Calculated properties

[transition-state theory on r2SCAN+rVV10] amorphous SiBCN with 8 at.% H (Si28B24N54C8H10 model), reaction B-N + H2 → B-H + H-N of one molecule with one B-N bond, cleaving one typical 1.46 Å bond, attacked B center with 2 N and 1 C ligands, leaving N linked to 2 B and 1 Si, angles to the bond at the leaving atom 113° and 137° (remark: not checked against measurements; the glass is a bond-switching model; other bonds change too; this glass's gap and easiest reactions may be those of defects; may be several orders of magnitude too high; no tunnelling or back reaction): common logarithm of the rate constant in s⁻¹ at T = 25 °C, given a molecule neighboring the bond = -24.4, log₁₀ k_eff (effective rate per bond in s⁻¹, equilibrium with 1 bar gas, 25 °C) = -25.9